Calculations on CH3CH2OH* → CH3CH2O* + H* on Cp-precovered Mo(110) (2.3 Cp/nm²) (A = 1.75 nm²) with harmonic transition-state theory on RPBE//rev-vdW-DF2 yield a log10 of the backward rate constant in s⁻¹ (300 °C, per site at unit coverages) of -1.1.

With harmonic transition-state theory on r²SCAN+rVV10//rev-vdW-DF2, we obtain for the Ru(PF2)(PF3)2* fragmentation step giving Ru(PF3)2* + PF2* on an Ru(0001) slab (remark: the same calculation in rev-vdW-DF2 missed its lab check on barriers; a ligand is bound by another atom than usual) a log10 of the backward rate constant in s⁻¹ (300 °C, per site at unit coverages) of 7.4.